| formula | symmetry | case | method | remark | overall reaction energy per removed atom [eV] |
|---|---|---|---|---|---|
| (001) facet of SnF4 | - | reaction Sn* + 4 F* + CO(g) → Sn vacancy + SnF4(CO)(g) at a top Sn atom (originally bonded to 6 F), 1.65 nm^2 surface supercell | ωB97M-V//r2SCAN+rVV10 | not checked against measurements | 4.03 |
| CoCl2 in its bulk form | R-3m | etch reaction CoCl2(s) + H2O(g) → CoCl(OH)(g) + HCl(g) | r2SCAN+rVV10 | - | 3.10 |
| surface-fluorinated monoclinic ZrO2(-111) (F coverage: 18.0 atoms/nm²) | - | reaction Zr* + 4 F* + 3 HCOOH(g) → Zr vacancy + ZrF(HCOO)3(g) + 3 HF(g) at a top Zr atom (originally bonded to 6 F; already out on the surface, 6.4 Å from its lattice site), on a reconstructed surface, cell area 1.33 nm² | r2SCAN+rVV10 | this method missed its lab check on which materials etch; the surface has many rebuilt forms, and lower ones may exist; the surface is metastable, as it has a lower form | 3.02 |
| ScF3(100) at its fivefold site | - | reaction Sc* + 3 F* + 3 CF3COOH(g) → Sc vacancy + Sc(CF3COO)3(g) + 3 HF(g) at a top Sc atom (originally bonded to 5 F), 1.62 nm² cell | rev-vdW-DF2//r2SCAN+rVV10 | r2SCAN+rVV10 missed its lab check on which materials etch; includes a rearrangement of the surface; the vacancy's form may be peculiar to r2SCAN+rVV10 | 4.88 |
| β-ZrF4(-111) surface | - | reaction Zr* + 4 F* + 4 C2H6(g) → Zr vacancy + Zr(C2H5)4(g) + 4 HF(g) at a top Zr atom (originally bonded to 6 F), 1.80 nm^2 surface supercell | RPBE//r2SCAN+rVV10 | r2SCAN+rVV10 missed its lab check on which materials etch | 10.87 |
| GaF3(01-12) (6-fold coordinated site) | - | reaction Ga* + 3 F* + 2 Ga(NMe2)3(g) → Ga vacancy + 3 GaF(NMe2)2(g) at a top Ga atom (originally bonded to 6 F), 2.01 nm^2 surface supercell | RPBE//r2SCAN+rVV10 | r2SCAN+rVV10 missed its lab check on which materials etch | 1.21 |
| β-ZrF4(100) with one ZrF4 adunit | - | reaction Zr* + 4 F* + NH3(g) → ZrF3(NH2)(g) + HF(g) at the added Zr atom (originally bonded to 6 F), 1.54 nm^2 surface supercell | r2SCAN+rVV10 | this method missed its lab check on which materials etch | 3.30 |
| InF3 in its bulk form | R-3c | etch reaction InF3(s) + 2 Hdmae(g) → InF(dmae)2(g) + 2 HF(g) (dmae = 2-dimethylaminoethoxide) | RPBE//r2SCAN+rVV10 | only r2SCAN+rVV10 has a lab check's verdict | 1.49 |
| CdF2 in its bulk form | Fm-3m | etch reaction CdF2(s) + NH3(g) → CdF2(NH3)(g) | r2SCAN+rVV10 | - | 2.47 |
| β-PbF2(111) | - | reaction Pb* + 2 F* + pyridine(g) → Pb vacancy + PbF2(py)(g) (py = pyridine) at a top Pb atom (originally bonded to 7 F), 1.35 nm² cell | ωB97M-V//r2SCAN+rVV10 | not checked against measurements; the vacancy's form may be peculiar to r2SCAN+rVV10 | 1.96 |
| fluorinated rutile SnO2(110), with 9.3 F per nm² | - | reaction Sn* + 4 F* + 2 CH3CN(g) → Sn vacancy + SnF4(CH3CN)2(g) at a top Sn atom (originally bonded to 5 O and 1 F), 1.29 nm² cell | r2SCAN+rVV10 | not checked against measurements; sensitive to the slab's thickness | 4.50 |
| NiF2 in its bulk form | P42/mnm | etch reaction NiF2(s) + HI(g) → NiFI(g) + HF(g) | r2SCAN+rVV10 | - | 2.76 |